compound  symmetry  theory  remark  bulk modulus B0 [GPa]
CsCdI3  #221  r²SCAN  -  22
GaBP2  #187  rVV10  -  50
FePt3B4  #6  PET-OMat-S (machine-learned potential)  -  242
γ-MoC  #187  PBEsol  -  374
MnFe4Pt5  P2/m  MACE-MPA-0 (machine-learned potential)  not the ground state  190
MnFe  #221  r²SCAN  -  127
ordered InTe0.25Se0.25S0.5  #156  PET-OMat-S+D3(BJ) (machine-learned potential)  -  28
CuZnO2  #115  PBE  -  127